Relaxed structures from a DFT study of the Al vacancy at the perfect basal screw dislocation in AlN (P63mc)

They can include metastable forms and reference structures, such as a clean host or a free molecule. Learned potentials proposed many of the starting structures, and made any amorphous part.

The defect in the dipole's cell (Al287N288, charge +2, net moment 1 μB), relaxed in r2SCAN:
575
Lattice="16.2484 -14.9327 1.5532 16.1962 14.9327 -1.5536 0 0 12.4276" pbc="T T T"
N 22.733 7.144 -0.696
Al 10.15 7.732 -0.556
Al 20.939 7.767 -0.511
N 20.943 9.661 -0.469
N 20.926 4.703 -0.427
Al 11.948 5.263 -0.382
N 11.943 7.156 -0.416
N 17.335 7.177 -0.384
Al 15.54 7.762 -0.357
Al 11.962 10.214 -0.399
N 15.541 4.678 -0.3
Al 17.324 5.289 -0.327
N 15.548 9.654 -0.335
Al 17.337 10.256 -0.348
N 17.336 12.149 -0.267
N 11.926 2.182 -0.184
N 17.317 2.188 -0.193
Al 15.521 2.782 -0.172
Al 15.548 12.736 -0.217
Al 17.363 0.293 0
N 15.581 -0.304 0.062
Al 11.956 0.281 0.133
N 3.773 2.206 0.197
Al 29.066 2.79 0.228
N 11.958 -2.809 0.337
Al 21.003 -2.209 0.336
N 10.199 -0.312 0.335
N 25.412 2.137 0.397
Al 10.174 -2.197 0.489
Al 7.439 2.788 0.526
N 10.153 -5.286 0.61
N 22.786 -2.763 0.645
N 7.437 4.685 0.595
Al 25.441 5.265 0.609
Al 22.778 -4.673 0.67
Al 23.64 7.76 0.841
Al 6.535 -4.667 0.917
Al 23.668 2.773 0.941
N 23.649 4.66 0.905
N 26.414 -5.309 1.005
N 6.523 -2.771 0.955
Al 9.225 5.258 0.968
N 9.215 7.159 0.973
Al 20.011 5.307 1.126
N 20.025 7.189 1.058
Al 12.848 7.747 1.146
Al 20.03 10.258 1.105
Al 4.734 -2.193 1.177
Al 26.45 -2.237 1.183
N 9.177 2.183 1.227
N 12.849 4.674 1.194
N 18.228 4.691 1.227
Al 14.638 5.271 1.241
N 14.642 7.165 1.195
Al 18.229 7.777 1.161
N 12.855 9.638 1.161
N 18.237 9.667 1.194
Al 14.645 10.243 1.221
N 28.225 -2.828 1.271
Al 6.479 0.329 1.314
N 19.992 2.198 1.262
Al 18.199 2.798 1.338
N 14.644 12.138 1.318
Al 18.231 12.743 1.295
N 26.506 -0.355 1.421
N 4.719 -0.296 1.388
N 14.625 2.182 1.395
Al 12.835 2.779 1.356
N 31.8 -0.298 1.503
Al 1.134 0.305 1.496
Al 20.023 0.311 1.525
Al 28.24 0.28 1.51
N 18.261 -0.299 1.58
Al 14.652 0.283 1.601
N 14.658 -12.736 1.705
Al 18.24 -12.131 1.716
N 12.877 -0.312 1.697
N 18.25 -10.231 1.85
N 14.661 -2.796 1.797
Al 18.263 -2.202 1.784
N 28.155 2.183 1.77
Al 4.679 2.811 1.792
N 12.857 -10.251 1.933
Al 14.653 -9.656 1.865
Al 20.041 -9.637 1.936
N 14.646 -7.761 1.912
Al 18.247 -7.163 1.925
N 18.261 -5.263 1.898
Al 14.65 -4.693 1.896
N 20.065 -2.776 1.887
Al 12.865 -2.208 1.858
Al 9.22 0.268 1.882
Al 26.372 2.773 1.939
N 20.045 -7.738 2.016
Al 12.849 -7.179 1.985
N 12.858 -5.286 1.986
Al 20.055 -4.68 1.975
N 6.436 2.184 1.952
N 9.236 -2.782 2.088
N 23.856 -0.344 2.054
N 26.36 4.663 2.12
Al 6.5 5.267 2.135
N 9.234 -7.774 2.167
N 23.689 -5.267 2.241
Al 9.244 -4.682 2.18
Al 23.723 -2.207 2.249
Al 23.674 -7.178 2.259
N 7.451 -5.273 2.44
N 22.726 7.168 2.417
Al 25.494 -4.712 2.536
Al 7.456 -2.185 2.497
Al 22.721 5.276 2.472
Al 10.144 7.739 2.539
N 22.635 2.227 2.578
N 10.155 4.675 2.563
Al 20.933 7.777 2.596
N 20.941 9.669 2.638
N 3.825 -2.781 2.73
N 25.488 -2.82 2.672
N 7.504 -0.292 2.713
N 20.916 4.718 2.675
Al 11.945 5.266 2.723
N 11.938 7.161 2.69
N 17.331 7.179 2.72
Al 15.536 7.765 2.748
Al 11.946 10.226 2.703
Al 10.15 2.786 2.77
Al 20.863 2.843 2.778
N 15.535 4.68 2.806
Al 17.319 5.288 2.775
N 15.541 9.659 2.771
Al 17.332 10.26 2.757
N 17.324 12.155 2.84
Al 29.104 -2.211 2.859
Al 25.479 0.244 2.935
N 11.927 2.18 2.922
N 17.307 2.191 2.91
Al 15.514 2.784 2.931
Al 15.531 12.739 2.889
N 2.028 -0.291 3.024
Al 3.808 0.317 2.995
Al 22.583 0.421 3.015
N 20.914 -0.299 3.145
N 29.113 -0.314 3.053
Al 17.322 0.294 3.107
Al 30.888 0.294 3.073
N 17.345 -12.729 3.25
N 15.551 -0.306 3.172
Al 11.957 0.279 3.237
Al 15.557 -12.14 3.274
N 17.352 -2.79 3.344
Al 15.553 -2.205 3.334
N 3.773 2.21 3.307
Al 29.062 2.785 3.333
N 15.554 -10.243 3.405
Al 17.346 -9.649 3.41
Al 17.343 -4.688 3.438
N 11.962 -2.805 3.442
N 10.2 -0.311 3.441
N 20.95 -10.221 3.49
Al 11.957 -9.661 3.514
N 11.942 -7.767 3.549
N 17.344 -7.752 3.47
Al 15.546 -7.173 3.465
N 15.553 -5.277 3.452
Al 11.954 -4.697 3.547
Al 20.97 -2.211 3.458
N 25.386 2.16 3.476
Al 20.956 -7.167 3.586
N 20.971 -5.261 3.553
Al 10.176 -2.197 3.595
Al 7.439 2.796 3.636
Al 10.151 -7.171 3.702
N 10.156 -5.276 3.72
N 7.434 4.697 3.705
Al 25.442 5.273 3.709
N 22.748 -7.763 3.781
Al 22.765 -4.668 3.759
N 22.759 -2.756 3.789
Al 23.64 7.772 3.949
Al 6.536 -4.667 4.022
Al 23.649 2.797 4.024
N 23.644 4.68 4.018
N 26.399 -5.299 4.102
N 6.524 -2.771 4.061
Al 9.226 5.259 4.072
N 9.216 7.16 4.075
Al 20 5.318 4.225
N 20.02 7.198 4.165
Al 12.845 7.753 4.249
Al 20.028 10.261 4.211
Al 4.735 -2.193 4.282
Al 26.403 -2.221 4.283
N 9.177 2.19 4.336
N 12.847 4.674 4.299
N 18.219 4.698 4.333
Al 14.635 5.274 4.346
N 14.638 7.169 4.301
Al 18.225 7.782 4.266
N 12.848 9.648 4.261
N 18.234 9.671 4.297
Al 14.638 10.249 4.325
N 28.187 -2.813 4.379
Al 6.481 0.332 4.419
N 19.969 2.209 4.363
Al 18.181 2.806 4.439
N 14.62 12.147 4.426
Al 18.231 12.745 4.398
N 4.723 -0.295 4.495
N 26.409 -0.33 4.505
N 14.622 2.184 4.503
Al 12.832 2.78 4.462
N 31.768 -0.297 4.614
Al 1.114 0.303 4.605
Al 19.959 0.319 4.627
Al 28.173 0.279 4.605
N 18.209 -0.302 4.687
Al 14.641 0.284 4.712
N 14.652 -12.739 4.812
Al 18.238 -12.132 4.828
N 12.869 -0.311 4.808
N 14.658 -2.797 4.909
Al 18.238 -2.204 4.892
N 28.135 2.181 4.869
Al 4.682 2.817 4.9
N 12.86 -10.254 5.043
N 18.248 -10.232 4.96
Al 14.654 -9.658 4.975
Al 20.039 -9.64 5.041
N 14.647 -7.762 5.022
Al 18.238 -7.17 5.032
N 18.242 -5.273 5.006
Al 14.649 -4.694 5.005
N 20.031 -2.799 4.999
Al 12.863 -2.207 4.967
Al 9.221 0.271 4.989
Al 26.36 2.775 5.02
N 20.039 -7.743 5.121
Al 12.851 -7.178 5.095
N 12.857 -5.285 5.096
Al 20.028 -4.694 5.072
N 6.437 2.188 5.059
N 9.237 -2.779 5.196
N 26.353 4.663 5.223
Al 6.502 5.284 5.248
N 9.234 -7.767 5.271
Al 23.676 -7.189 5.349
N 23.683 -5.283 5.332
Al 9.246 -4.677 5.289
Al 23.698 -2.206 5.407
N 7.452 -5.265 5.55
N 23.792 -0.373 5.486
N 22.724 7.177 5.526
Al 25.488 -4.717 5.638
Al 7.456 -2.184 5.603
Al 22.711 5.293 5.573
Al 10.152 7.729 5.637
N 22.602 2.218 5.679
N 10.153 4.686 5.674
Al 20.929 7.78 5.705
N 20.939 9.671 5.746
N 3.824 -2.778 5.835
N 25.467 -2.83 5.795
N 7.505 -0.29 5.819
N 20.91 4.734 5.775
Al 11.948 5.264 5.83
N 11.941 7.158 5.794
N 17.331 7.183 5.828
Al 11.951 10.234 5.807
Al 10.149 2.793 5.879
Al 20.847 2.867 5.862
N 15.534 4.683 5.912
Al 17.317 5.294 5.881
Al 15.536 7.767 5.852
N 15.542 9.66 5.871
Al 17.333 10.259 5.862
N 17.327 12.153 5.942
Al 29.073 -2.204 5.964
N 11.925 2.185 6.031
N 17.301 2.194 6.021
Al 15.509 2.788 6.039
Al 15.537 12.738 5.987
N 2.028 -0.29 6.124
Al 3.808 0.319 6.097
Al 25.425 0.255 6.078
N 20.812 -0.327 6.206
N 29.03 -0.307 6.172
Al 17.306 0.297 6.22
Al 30.842 0.289 6.184
N 15.542 -0.307 6.288
Al 11.956 0.282 6.349
Al 22.458 0.439 6.306
N 17.336 -12.731 6.359
Al 15.545 -12.147 6.384
Al 15.547 -2.205 6.447
N 3.772 2.213 6.411
Al 29.036 2.769 6.444
N 15.55 -10.248 6.517
Al 17.342 -9.65 6.521
N 17.349 -2.786 6.465
Al 20.926 -2.212 6.549
N 20.955 -10.21 6.599
Al 11.954 -9.667 6.62
N 17.342 -7.752 6.583
Al 15.543 -7.173 6.576
N 15.551 -5.276 6.564
Al 17.341 -4.686 6.55
N 11.961 -2.805 6.553
N 10.199 -0.309 6.551
N 25.389 2.168 6.571
N 11.941 -7.771 6.657
Al 20.934 -7.178 6.694
N 20.928 -5.274 6.662
Al 11.953 -4.697 6.656
Al 10.175 -2.195 6.704
Al 7.439 2.799 6.74
Al 10.15 -7.173 6.81
N 10.156 -5.278 6.829
Al 22.705 -4.743 6.807
N 7.436 4.703 6.809
Al 25.447 5.264 6.817
N 22.751 -7.724 6.897
N 22.709 -2.824 6.898
Al 23.686 2.822 7.029
Al 6.535 -4.666 7.13
N 23.635 4.673 7.118
Al 23.639 7.769 7.059
N 26.408 -5.31 7.201
N 6.523 -2.769 7.168
Al 9.223 5.272 7.181
N 9.211 7.192 7.183
Al 20.005 5.311 7.336
N 20.023 7.191 7.278
Al 20.028 10.262 7.319
Al 4.734 -2.191 7.388
Al 26.366 -2.21 7.405
N 9.176 2.191 7.441
N 12.851 4.675 7.406
N 18.221 4.704 7.44
N 14.643 7.168 7.407
Al 12.85 7.749 7.353
Al 18.226 7.779 7.375
N 12.855 9.643 7.359
N 18.235 9.669 7.403
Al 14.649 10.243 7.43
N 28.162 -2.794 7.495
Al 6.481 0.333 7.523
N 19.965 2.224 7.458
Al 18.171 2.818 7.544
Al 14.638 5.274 7.455
N 14.647 12.138 7.525
Al 18.231 12.744 7.503
N 4.722 -0.294 7.598
N 14.625 2.186 7.615
Al 12.834 2.781 7.571
N 31.776 -0.298 7.697
Al 1.118 0.303 7.7
Al 19.937 0.35 7.678
N 18.219 -0.297 7.81
N 26.221 -0.32 7.752
Al 14.645 0.287 7.83
Al 28.105 0.266 7.763
N 14.63 -12.744 7.921
Al 18.236 -12.133 7.932
N 12.872 -0.309 7.92
N 14.656 -2.795 8.023
Al 18.237 -2.198 8.011
N 28.108 2.164 7.991
Al 4.681 2.816 8.006
N 18.247 -10.234 8.067
Al 14.645 -9.663 8.082
N 14.642 -7.766 8.131
Al 18.239 -7.163 8.143
N 18.25 -5.259 8.12
Al 14.647 -4.692 8.116
N 20.05 -2.749 8.138
Al 12.861 -2.205 8.078
Al 9.22 0.272 8.097
N 12.848 -10.267 8.154
Al 20.036 -9.642 8.152
N 20.035 -7.746 8.234
Al 12.846 -7.181 8.203
N 12.856 -5.288 8.205
Al 20.036 -4.675 8.205
N 6.437 2.189 8.163
Al 26.329 2.733 8.153
N 9.236 -2.78 8.304
N 26.337 4.629 8.336
N 9.231 -7.777 8.38
Al 9.245 -4.679 8.398
Al 6.503 5.284 8.35
Al 23.675 -7.15 8.468
N 23.687 -5.137 8.46
Al 23.702 -2.891 8.475
N 22.285 0.597 8.5
N 22.723 7.159 8.635
N 7.45 -5.267 8.658
Al 7.455 -2.183 8.71
Al 22.717 5.274 8.688
Al 25.577 -4.775 8.774
N 22.552 1.966 8.76
N 10.155 4.686 8.774
Al 10.158 7.721 8.769
Al 20.932 7.779 8.813
N 25.497 -2.86 8.921
N 3.825 -2.778 8.942
N 7.503 -0.289 8.926
N 20.927 4.685 8.881
Al 11.951 5.263 8.937
N 11.95 7.156 8.901
N 17.333 7.181 8.937
N 20.94 9.668 8.852
Al 11.982 10.207 8.928
Al 10.149 2.793 8.983
Al 20.802 2.826 8.999
N 15.539 4.682 9.02
Al 17.321 5.293 8.994
Al 15.538 7.763 8.962
N 15.545 9.656 8.98
Al 17.337 10.256 8.971
Al 29.11 -2.211 9.065
N 11.925 2.186 9.139
N 17.317 2.202 9.134
Al 15.517 2.788 9.15
N 17.335 12.15 9.05
Al 15.546 12.736 9.096
N 2.027 -0.29 9.225
N 29.104 -0.315 9.241
N 21.139 -0.082 9.188
Al 3.808 0.317 9.201
Al 17.336 0.308 9.344
Al 30.884 0.292 9.268
N 15.565 -0.301 9.401
N 17.334 -12.732 9.462
Al 15.544 -12.144 9.484
Al 11.955 0.283 9.457
N 3.772 2.21 9.516
Al 29.046 2.784 9.543
N 15.55 -10.247 9.62
Al 17.342 -9.648 9.626
N 17.352 -2.78 9.576
Al 15.552 -2.201 9.558
Al 21.048 -2.195 9.637
Al 25.467 0.237 9.55
N 20.955 -10.211 9.706
Al 11.94 -9.676 9.728
N 17.343 -7.749 9.69
Al 15.544 -7.173 9.682
N 15.554 -5.276 9.67
Al 17.341 -4.68 9.663
N 11.958 -2.807 9.661
N 10.199 -0.309 9.658
N 25.354 2.118 9.728
N 11.932 -7.779 9.764
Al 20.939 -7.181 9.803
N 20.952 -5.278 9.772
Al 11.95 -4.699 9.764
Al 10.174 -2.195 9.811
Al 7.437 2.795 9.844
Al 10.142 -7.182 9.921
N 10.152 -5.285 9.937
N 7.435 4.698 9.912
Al 25.415 5.227 9.92
N 22.755 -7.725 9.991
N 22.757 -2.834 10.026
Al 22.723 -4.758 10.071
Al 6.535 -4.664 10.237
N 23.609 4.562 10.194
Al 23.638 7.767 10.165
N 26.433 -5.32 10.337
N 6.522 -2.769 10.275
Al 23.604 2.647 10.282
Al 9.228 5.255 10.292
N 9.226 7.154 10.297
N 20.028 7.18 10.378
Al 20.031 10.259 10.428
Al 4.733 -2.192 10.496
Al 26.483 -2.246 10.534
N 9.176 2.19 10.546
N 12.851 4.675 10.515
N 18.23 4.698 10.548
Al 20.016 5.298 10.453
N 14.647 7.163 10.517
Al 12.854 7.74 10.469
Al 18.231 7.774 10.483
N 12.868 9.629 10.483
N 18.238 9.665 10.512
Al 14.655 10.24 10.543
N 28.243 -2.841 10.595
Al 6.479 0.331 10.631
N 19.993 2.233 10.599
Al 14.641 5.27 10.564
N 14.663 12.133 10.637
Al 18.233 12.743 10.613
N 4.72 -0.295 10.705
N 14.626 2.186 10.72
Al 12.835 2.781 10.678
Al 18.191 2.81 10.669
N 26.601 -0.376 10.824
N 31.789 -0.297 10.803
Al 1.129 0.304 10.807
Al 20.101 0.377 10.847
N 18.333 -0.281 10.88
Al 14.649 0.288 10.934
Al 28.293 0.29 10.851
N 14.639 -12.74 11.023
Al 18.237 -12.132 11.036
N 12.876 -0.31 11.024
N 14.657 -2.796 11.127
Al 18.281 -2.189 11.098
N 28.145 2.188 11.094
Al 4.679 2.81 11.112
N 18.248 -10.232 11.171
Al 14.648 -9.659 11.186
N 14.643 -7.763 11.236
Al 18.246 -7.162 11.25
N 18.261 -5.258 11.222
Al 14.648 -4.693 11.221
N 20.086 -2.746 11.188
Al 12.863 -2.207 11.184
Al 9.219 0.271 11.204
N 12.851 -10.258 11.253
Al 20.039 -9.641 11.262
N 20.043 -7.745 11.344
Al 12.846 -7.183 11.307
N 12.857 -5.289 11.309
Al 20.046 -4.668 11.3
N 24.046 -0.375 11.288
N 6.436 2.185 11.269
Al 26.355 2.766 11.284
N 9.234 -2.781 11.409
N 26.342 4.652 11.438
N 9.219 -7.801 11.487
Al 9.243 -4.678 11.503
Al 6.5 5.266 11.462
Al 23.685 -7.196 11.595
N 23.707 -5.294 11.582
Al 23.787 -2.223 11.552
N 7.45 -5.271 11.763
Al 7.454 -2.184 11.818
Al 22.727 5.246 11.787
Al 25.513 -4.734 11.873
N 22.661 2.173 11.91
N 10.157 4.675 11.886
N 25.526 -2.853 12.001
N 7.503 -0.29 12.034
N 3.826 -2.78 12.05
Al 10.15 2.787 12.092
Al 20.895 2.83 12.12
Al 29.129 -2.214 12.182
N 2.029 -0.291 12.336
Al 3.809 0.315 12.311
Al 22.723 0.344 12.271
N 20.998 -0.293 12.439
N 29.162 -0.316 12.378
Al 25.549 0.211 12.355
Al 30.92 0.297 12.394
N 17.34 -12.73 12.568
Al 15.552 -12.14 12.589
N 15.552 -10.244 12.724
Al 17.345 -9.647 12.731
N 17.371 -2.778 12.661
Al 15.565 -2.204 12.655
N 20.951 -10.223 12.812
Al 11.946 -9.668 12.831
N 17.345 -7.749 12.793
Al 15.547 -7.171 12.786
N 15.559 -5.273 12.774
Al 17.35 -4.68 12.763
N 11.935 -7.773 12.868
Al 20.959 -7.162 12.909
N 20.979 -5.251 12.867
Al 11.95 -4.7 12.868
Al 10.143 -7.183 13.02
N 22.75 -7.763 13.108
